According to PBE, Na5AuO2S [P4/mmm] (-2.4% biaxial strain in the (001) plane, other dimensions held) has an electron effective mass of 0.49 m0. According to r²SCAN, ZrTi3O8 [P2] (-0.8% uniaxial strain along [001]) (remark: doubtful) has an electron effective mass of 4.06 m0. At the r²SCAN level, YSc2AlN4 [Cm] (-1.5% biaxial strain in the (100) plane) shows an electron effective mass of 0.30 m0. At the optB88-vdW level, GaAlSb2 [F-43m] shows an electron effective mass of 0.04 m0. At the PBEsol level, Ga2PAs [P-4m2] shows an electron effective mass of 0.07 m0. According to PBEsol, Ba2ZrPbO6 [P4/mmm] has an electron effective mass of 0.21 m0. According to GLLB-SC, cadmium sulfide [P63mc] (+0.5% biaxial strain in the (10-10) plane) has an electron effective mass of 0.17 m0. When unstrained CdS (phase not stated) is measured, the electron mass is 0.2 m_e (isotropic). At the PBEsol level, In2GaAl3N6 [Cm] (+1.6% uniaxial strain along [010]) shows an electron effective mass of 0.19 m0. At the PBE level, NaLiTaNbO6 [R3] shows an electron effective mass of 1.38 m0. At the GFN1-xTB (tight binding) level, AlB3N3P [Cm] shows an electron effective mass of 1.07 m0. At the RPBE level, Ni2HfSnO6 [R3] (remark: doubtful) shows an electron effective mass of 2.57 m0. At the LDA level, KGe3P3 [Pmc21] shows an electron effective mass of 0.43 m0. According to GFN1-xTB (tight binding), HfSi4C5 [P3m1] (remark: doubtful) has an electron effective mass of 7.31 m0. At the r2SCAN+rVV10 level, InScO3 [P63/mmc] shows an electron effective mass of 0.31 m0. At the PBE level, CsCu2Cl3 [Cmcm] (on the lattice of CsCu2Br3) shows an electron effective mass of 0.47 m0. According to r²SCAN, CdZn3SeTe3 [P3m1] (at 3 GPa) has an electron effective mass of 0.14 m0. At the r²SCAN level, BaCaTi2O6 [R3m] shows an electron effective mass of 1.09 m0. At the MS2 level, GaAl2As3 [P3m1] (-1.6% uniaxial strain along [1-100]) (remark: doubtful) shows an electron effective mass of 0.34 m0. According to PBEsol, Mg2CrSeO8 [Amm2] (on the lattice of Mg2CrWO8) has an electron effective mass of 2.84 m0. At the PBE+D3(BJ) level, WMoS2Se2 [P-6m2] shows an electron effective mass of 0.63 m0. According to WC, tetragonal potassium niobate (-2.25% uniaxial strain along [110]) has an electron effective mass of 0.37 m0. According to PW91, alpha-silicon nitride (-1% uniaxial strain along [0001]) has an electron effective mass of 0.68 m0. As measured, Si3N4 (amorphous) has an electron mass of 0.5 m_e (film, approximate value). At the PBE level, CsLuSeTe [Pmm2] shows an electron effective mass of 0.41 m0. At the PBEsol level, YTaO4 [P-4m2] (remark: doubtful) shows an electron effective mass of 0.66 m0. According to PBE, zirconium silicate [Cmmm] (at 6 GPa) has an electron effective mass of 0.58 m0. At the PBEsol level, HfZrSn2Se8 [C2] shows an electron effective mass of 0.63 m0. At the r2SCAN+rVV10 level, AlB3N2P2 [P3m1] shows an electron effective mass of 0.34 m0. According to PBE, K2TaVO6 [Fm-3m] (remark: doubtful) has an electron effective mass of 0.43 m0. According to revTPSS, trigonal magnesium arsenide (+2% biaxial strain in the (10-10) plane, other dimensions held) has an electron effective mass of 0.09 m0. At the PBE level, HfZr3O8 [Pmm2] (+1.6% biaxial strain in the (100) plane) shows an electron effective mass of 0.86 m0. According to PBE+D3(BJ), demicheleite-(Br) (bismuth sulfobromide) (+1.2% uniaxial strain along [010]) has an electron effective mass of 0.39 m0. According to PBE, CuScS2 [I-42d] has an electron effective mass of 1.04 m0.